Within PBEsol with a finer k-mesh on r²SCAN+rVV10 geometries, a ferroelectric Pca2_1 Hf0.5Zr0.5O2(001) film sandwiched between O-terminated RuO2(100) electrodes under short-circuit conditions (8 cation planes thick, ordered alloy, rutile RuO2 strained to fit the film, abrupt single-domain model, polarization counted from cubic fluorite, with 1/2 H added for each outermost cation at its top interface) (remark: not checked against measurements; an electrode reconstructed; an energy is sensitive to spin) is found to have an energy difference between the two polarisation directions (upward minus downward) of 0.32 J/m².
Within PBEsol with a finer k-mesh on r²SCAN+rVV10 geometries, a shorted capacitor of polar (Pca21) ZrO2 (001) between Mo(110) electrodes (8 cation planes thick, bcc Mo strained to fit the film, abrupt single-domain model, polarization counted from cubic fluorite, with 1 O added for each outermost cation at its top interface) (remark: not checked against measurements; an energy is sensitive to the k-mesh) is found to have an energy difference between the two polarisation directions (upward minus downward) of -0.30 J/m².
a short-circuited Au(001)/PbZr0.5Ti0.5O3(001)/Au(001) capacitor with a tetragonal P4mm film (16 cation planes thick, ending in (Zr,Ti)O2 below and PbO above, ordered alloy, fcc Au strained to fit the film, abrupt single-domain model) was studied in RPBE on r²SCAN+rVV10 geometries (remark: not checked against measurements), where its energy difference between the two polarisation directions (upward minus downward) equals -1.03 J/m².
a short-circuited Ir(001)/PbTiO3(001)/Ir(001) capacitor with a tetragonal P4mm film (film 16 cation planes thick, bottom/top terminal layers TiO2/PbO, fcc Ir electrodes adopting the film's in-plane lattice parameter, abrupt, single-domain) was studied in LDA on r²SCAN+rVV10 geometries (remark: not checked against measurements), where its energy difference between the two polarisation directions (upward minus downward) equals -0.41 J/m².